| compound | symmetry | case | theory | remark | highest zone-center phonon [cm-1] |
|---|---|---|---|---|---|
| orthorhombic Ba2Cu3S5 | Cmmm | +2% biaxial strain in the (001) plane | DFT (PBEsol) | without LO-TO splitting | 340 |
| Ca2HfZrAs4 | P2/m | - | r2SCAN meta-GGA | without LO-TO splitting | 238 |